Calculated properties

With HSE06 on r2SCAN geometries, we obtain for an In atom (bonded to 6 O; 3.90 Å from the defect) at an O vacancy holding one H (charge +1; as H on metal; the missing O was bonded to 1 In and 2 Zn; nearest metals Zn at 1.9 Å, In at 2.0 Å, Zn at 2.0 Å, In at 3.2 Å and Zn at 3.3 Å) in amorphous In-Zn oxide (In:Zn = 1:2) (remark: such values missed their lab check, which had only other elements; a learned potential made the glass) a ¹¹⁵In NQCC (C_Q) of -127 MHz. Calculations on Al adatom on Ir(111) with rev-vdW-DF2 (remark: this method missed its lab check) yield a formation energy with respect to Al(s) of -1.25 eV. With r2SCAN+rVV10, we obtain for the etch step (*Si)2SiCl2 + Cl(g) → (*Si)SiCl3 + *Si• (Cl• breaking the Si-Si back bond; once the site has reacted with 1 HCl) on Si(111) with one H on each top Si atom (periodic surface cell, 1.15 nm² in area) (remark: not checked against measurements; the path was followed in a higher electronic state; without the halogen atom's spin-orbit coupling) a reaction energy ΔE_r from the isolated reactants to the product of -1.78 eV. Calculations on tetragonal BaNi2As2 [I4/mmm, tetragonal] (crystal structure from r2SCAN) with r2SCAN + SOC + Boltzmann transport with a constant mean free path (remark: the same calculation in r2SCAN missed its lab check; a component's sign depends on the scattering that is assumed; so anisotropic that a polycrystal's value can lie far from the mean) yield a 295 K ordinary Hall coeff. (low field, B along a, − for electrons, + for holes) of -0.946 ×10⁻¹⁰ m³/C, a R_H (ordinary, B → 0, B ∥ c, T = 295 K, negative if electron-like) of 0.480 ×10⁻¹⁰ m³/C and a direction-averaged ordinary low-field Hall coefficient R_H at 295 K (negative for electrons) of -0.471 ×10⁻¹⁰ m³/C. With r2SCAN+rVV10, we obtain for N2 on F-terminated monoclinic ZrO2(-111), 18.0 F per nm² (0.75 intact molecules per nm²) (remark: not checked against measurements; the surface is metastable, as it has a lower form) an adsorption energy E_ads (negative = exothermic) of -0.23 eV. With HSE06 hybrid DFT, we obtain for C on N's site next to interstitial O in β-Si3N4 [P63/m] (charge +2, spin 1/2, on the N site with 3 Si at a mean 1.73 Å, about C1 symmetry, nucleus: O with 1 C at 1.38 Å and 2 Si at 1.78 to 1.81 Å, part of the defect, 1.38 Å from the atom with the most spin) an oxygen-17 hyperfine interaction tensor eigenvalue closest to zero of 2.34 MHz, an intermediate-magnitude principal value of the ¹⁷O hyperfine tensor of 4.20 MHz, a ¹⁷O HFC principal value A_ii (greatest in magnitude) of -24.9 MHz and a core-polarization contribution to the ¹⁷O isotropic hyperfine coupling constant of 4.76 MHz. With ωB97M-V//r2SCAN+rVV10, we obtain for the reaction O-H* + Hf(OtBu)4 → O-Hf(OtBu)3* + tBuOH (Hf(OtBu)4 = tetrakis(tert-butoxo)hafnium) at a full inhibitor layer of ethanol (bound by EtOH + OH* → C2H5O* + H2O; 5.9 per nm²) on a-HfO2 slab with 6.7 surface OH per nm² (1.19 nm² of surface per supercell) (remark: not checked against measurements; a lower path may exist; from a constrained structure, not a true saddle; one patch of a glass that a learned potential made) an apparent activation energy relative to the separated reactants of 4.13 eV and a ΔE_TS, inhibited minus uninhibited surface, each at its best site of 6.25 eV. Calculations on the reaction Ge2H6(g) → GeH3* + GeH3* (dissociative adsorption) at the two atoms of one dimer (bare Si and bare Si) on otherwise H-covered Si(001)-2×1, with one Ga atom in the nearest like top site that isn't bonded to the site (no H on Ga, 2.36 nm² cell) with rev-vdW-DF2//r2SCAN+rVV10 (remark: not checked against measurements) yield a reactant adsorption energy (negative if bound) of -0.61 eV and an overall reaction energy, from the separated reactants to the product of -2.49 eV.